With HSE06, we obtain for a SrPuO4(11-20) slab in No. 166 (5.8 Å film) (remark: doubtful: it includes the strain energy of another functional's geometry) a surface formation energy of 0.50 J/m^2.
Calculations on a two-dimensional (2D) nanosheet of NbSiSe in No. 129 (2 layers) with r2SCAN+D3(BJ) (remark: doubtful) yield a work function Φ of 4.61 eV.
Calculations on RhCo2NiAg2 in P1 with PET-OMat-S (machine-learned potential) yield a G_VRH of 49.87 GPa, a polycrystalline Young's modulus (Hill) of 133.7 GPa, a maximum zone-centre vibrational frequency of the computational cell of 268.6 cm-1, a mixing energy relative to RhCo3Ag2 and RhNi3Ag2 in the Cm structure of 2.738 meV per atom, a Poisson's ratio ν_H in the Hill approximation of 0.340 and an isotropic aggregate V_P of 4.562 km/s.
Calculations on CoAg3Zn4 in No. 123 with PBEsol yield a wavenumber of the lowest-lying optical phonon at the Brillouin zone centre (negative if imaginary) of 56.50 cm-1.
Calculations on a LaAu2GaSi(100) slab in No. 129 (10.8 Å film) with PBEsol+D3(BJ) yield a work function Φ of 4.11 eV.
Calculations on a HfAlC2(110) slab in No. 123 (11.3 Å film) with PET-OMat-S (machine-learned potential) yield a surface formation energy of 1.12 J/m^2.
With r2SCAN0, we obtain for CaAg2SiS4 in No. 23 a computed energy gap of 2.50 eV.
With PET-OMAD-S (machine-learned potential), we obtain for Y2PtSi in No. 11 a volume per atom of 21.7 Å^3/atom.
With PBEsol, we obtain for chalcopyrite CuInS2 a single-crystal elastic constant C44 of 38.93 GPa, a Poisson's ratio ν_H in the Hill approximation of 0.343, an isotropic aggregate V_P of 4.803 km/s, a speed of sound (shear waves, polycrystal) of 2.350 km/s and an elastic Debye temperature θ_D of 285.9 K. Measurements on CuInS2 (I-42d) find a Debye temperature of 264 K (chalcopyrite).
With GW (G₀W₀@r2SCAN), we obtain for La2Bi2O4IBr3 in No. 107 a median photon energy of the optical transitions of 7.838 eV.
With PBEsol, we obtain for an AgCuS(100) slab in No. 62 (11.9 Å film) a conduction band minimum below the vacuum level of 3.22 eV.
With PBEsol, we obtain for a S substitutional on As in K3BAs2 in No. 15 (1 in 8) a computed maximum gap around the Fermi energy of 0.941 eV and a computed gap between the highest occupied and lowest unoccupied levels of 0.027 eV.
With LDA, we obtain for a two-dimensional (2D) nanosheet of Bi2Sb2S3Te3 in No. 6 (1 layer) a VBM depth below vacuum of 5.46 eV.
With MS1, we obtain for MnBi2S4 in No. 141 a computed maximum gap around the Fermi energy of 1.538 eV and a computed gap between the highest occupied and lowest unoccupied levels of 1.538 eV.
Calculations on a Sc4HfNi5(110) slab in No. 123 (8.8 Å film) with HSE06 yield a work function Φ of 3.51 eV.
Calculations on A15 Mo3Si with OFR2 yield a density of electronic states g(E) within roughly 0.4 eV on either side of the Fermi level of 0.481 states/eV per atom.
With PBEsol, we obtain for a Sc2VC2(010) slab in No. 15 (19.3 Å film) a work function Φ of 2.91 eV.
Calculations on a Ca substitutional on Cr in cubic Laves phase TiCr2 (1 in 16) with PBEsol yield a density of electronic states g(E) within roughly 0.4 eV on either side of the Fermi level of 0.954 states/eV per atom.
Calculations on a Ga substitutional on In in CuInSn2 in No. 123 (25% Ga) with r2SCAN yield a volume change per atom of -2.393 %.
With r2SCAN+D3(BJ)-ATM, we obtain for the (010) surface of La6CO5 in C2/m (16.4 Å film) a density of electronic states g(E) within roughly 0.2 eV on either side of the Fermi level of 0.476 states/eV per atom.
With HSE06, we obtain for a Ge substitutional on In (next to 3 As, 2 In and 1 Sb) in In3AsSb2 in No. 1 (1 in 18) (remark: doubtful: it includes the strain energy of another functional's geometry) a substitution energy of 0.56 eV.
With r2SCAN, we obtain for a rutile SnO2(101) slab in No. 136 (10.7 Å film) a computed energy gap of 1.29 eV. Experiment gives bulk SnO2 (tetragonal, P42/mnm) a band gap of 3.6 eV.
With HISS, we obtain for a Se substitutional on I (site 2 of 3) in La6Ge3I5 in No. 2 (1 in 10) a density of electronic states g(E) within roughly 0.4 eV on either side of the Fermi level of 0.151 states/eV per atom.
Calculations on a neutral Ti-site vacancy in Hf3TiC4 in No. 47 (32-atom cell, from the pure elements) with r2SCAN yield a ΔE_f of 8.92 eV.
Calculations on Rh2In5 in No. 12 with PBEsol yield an incompressibility of 98 GPa.
Calculations on a Li2CdGe(110) slab in No. 225 (4.5 Å film) with r2SCAN+rVV10 (remark: doubtful) yield a work function Φ of 3.58 eV.
With HISS, we obtain for Cs2RbGaF6 in No. 225 a computed direct gap E_g,dir of 9.485 eV.
With PBEsol, we obtain for BaNi2Ge in No. 194 an enthalpy of formation of -0.39 eV atom⁻¹.
With r2SCAN, we obtain for neutral antisite W on the Ni sublattice (site 2 of 2) in WPtNi2 in No. 119 (36-atom cell) a density of electronic states g(E) within roughly 0.4 eV on either side of the Fermi level of 0.696 states/eV per atom.
With PBEsol, we obtain for a Zn2SeTe(110) slab in No. 122 (10.4 Å film) a surface formation energy of 0.37 J/m^2.
With r2SCAN+D3(BJ), we obtain for a two-dimensional (2D) nanosheet of PoSbBr in No. 156 (1 layer) (remark: doubtful) a conduction band minimum below the vacuum level of 5.14 eV.
With HSE06, we obtain for a Pd substitutional on Ti in HfTiO4 in No. 30 (1 in 4) a computed maximum gap around the Fermi energy of 3.099 eV and a computed gap between the highest occupied and lowest unoccupied levels of 3.099 eV. In experiments on HfTiO4 (orthorhombic, Pbcn), the optical gap is 3.42 eV (film, as deposited, indirect allowed transition, XPS Hf:Ti 0.48:0.52, optical absorption).